Simulation summary

formula  system  theory  remark  result
OH-terminated α-cristobalite SiO₂(101) with 4.9 OH nm⁻² as single silanols  reaction O-SiH3* + H → O-SiH2* + H2 (hydrogen abstraction by a radical; following O-H* + SiH3(NiPr2) → O-SiH3* + HNiPr2; the grafted Si is bonded to one O of the surface), slab area 1.63 nm² per cell  r²SCAN+rVV10  not checked against measurements  reaction energy from separated reactants to separated products -0.61 eV; ΔE_rxn from separated reactants to products still adsorbed on the surface -0.69 eV; desorption energy of the gaseous byproduct 0.08 eV
*BH₂Cl → *BH₂ + *Cl over Co(0001)  -  optB88-vdW//rev-vdW-DF2  not checked against measurements  surface reaction energy ΔE, each adsorbate in its own cell -0.29 eV
non-crystalline Al₂O₃ with 7.2 surface OH groups per square nanometer  reaction [C8H17S]* + MoO2Cl2 → Cl* + [C8H17S]MoO2Cl at a full inhibitor layer of 1-octanethiol (bound by OctSH + OH* → C8H17S* + H2O; 4.5 per nm²), less one molecule per cell,, simulation cell cross-section 1.11 nm²  r²SCAN+rVV10  not checked against measurements; one patch of a glass that a learned potential made; the slab has a lower form  reaction energy to the adsorbed products, relative to the separated reactants -0.92 eV; reaction energy from the separated reactants to the separated products 0.37 eV
the reaction RhF6* + H* → RhF5* + HF* on Rh(111)  -  optB88-vdW//rev-vdW-DF2  this method puts whole depositions too far uphill  surface reaction energy ΔE, each adsorbate in its own cell -0.96 eV
bare Mo(110) surface  reaction Ru(tmm)(CO)3 → Ru(tmm)(CO)2* + CO* (Ru(tmm)(CO)3 = tricarbonyl(trimethylenemethane)ruthenium) at a full inhibitor layer of bis(dimethylamino)dimethylsilane (bound by SiMe2(NMe2)2 → SiC6H17N2* + ½ H2; 2.0 per nm²), less one molecule per cell,, simulation cell cross-section 1.54 nm²  optB88-vdW//r²SCAN+rVV10  not checked against measurements; the inhibitors move aside, over an unknown barrier  reaction energy to the adsorbed products, relative to the separated reactants -4.32 eV
the reaction CH4* → CH3* + H* on Ru(0001) precovered with 13.8 CH per nm²  1.02 nm² cell  RPBE//rev-vdW-DF2  not checked against measurements  surface reaction energy ΔE, each adsorbate in its own cell 2.36 eV
the reaction Mo(NH)(CO)* → Mo(NH)* + CO* on Mo/N-terminated β-Mo2N(001)  -  rev-vdW-DF2  this method puts whole depositions too far uphill; the program warned about an electronic state  surface reaction energy ΔE, each adsorbate in its own cell 0.41 eV
Ta(CH₃O)₂N* dissociation into Ta(CH₃O)₂* and N* on the N-terminated ε-TaN(10-11) surface  -  RPBE//rev-vdW-DF2  this method puts whole depositions too far uphill  surface reaction energy ΔE, each adsorbate in its own cell 0.93 eV
m-ZrO₂(-111) hydroxylated with 4.5 bridging OH nm⁻²  reaction MoCl5 → MoCl4* + Cl* at a full inhibitor layer of (dimethylamino)trimethylsilane (bound by SiMe3(NMe2) + H* → SiC3H9* + C2H7N; 3.0 per nm²), less one molecule per cell,, simulation cell cross-section 1.33 nm²  rev-vdW-DF2//r²SCAN+rVV10  not checked against measurements; other bonds change too  reaction energy to the adsorbed products, relative to the separated reactants -1.57 eV
*CH₃CCH₂ → *CH₂CCH₂ + *H over Cu(111)  -  r²SCAN+rVV10//rev-vdW-DF2  not checked against measurements  surface reaction energy ΔE, each adsorbate in its own cell 0.34 eV
the reaction SiCl3N(CH3)2* → N(CH3)2* + SiCl3* on Si-terminated tetragonal MoSi2(112)  -  optB88-vdW//rev-vdW-DF2  not checked against measurements  surface reaction energy ΔE, each adsorbate in its own cell -0.87 eV
Al(N(CH₃)₂)2I(ad) → Al(N(CH₃)₂)I(ad) + N(CH₃)₂(ad) on Al₃Sc(111) (Al/Sc-terminated)  -  optB88-vdW//rev-vdW-DF2  this method puts whole depositions too far uphill  surface reaction energy ΔE, each adsorbate in its own cell 0.14 eV